Calculated properties

According to PET-OMat-S (machine-learned potential), InAlO3 (R3c, #161) (under biaxial strain of +1% in the (0001) plane) has a mean atomic volume of 10.7 Å^3/atom.
At the SevenNet-0 (machine-learned potential) level, Fe2CoPd (P-6m2, #187) shows a C44 of 35.68 GPa, a Poisson's ratio (Hill) of 0.411, a polycrystalline longitudinal sound velocity of 5.156 km/s, a transverse sound velocity v_t of the polycrystalline aggregate of 2.001 km/s and a Debye temperature (elastic) of 284.7 K.
At the r2SCAN+rVV10 level, ordered Ge0.5Si0.5N (P-6m2, #187) shows an electronic density of states near the Fermi level (within about 0.2 eV) of 0.447 states/eV per atom and a Fermi-surface average of v_F of 5.141 10⁵ m/s.
At the SevenNet-l3i5 (machine-learned potential) level, OsAgS3 (R3c) (+2% biaxial strain in the (0001) plane) shows a mean atomic volume of 18.5 Å^3/atom.